Computed values

crystal; symmetry; case; functional; remark; equilibrium activation energy Q for diffusion via Zr vacancies in the Zr-rich limit, measured from its lowest-energy site [eV]; Q (V_Zr mechanism, equilibrium, C-rich, from the most stable site) [eV]
ZrC; Fm3̄m; solute Y atoms, chemical potentials bounded by the elemental phases or spontaneous vacancy formation, competing compounds not considered; DFT (r2SCAN); "this method missed its lab check; this route is in doubt"; 11.62; 10.48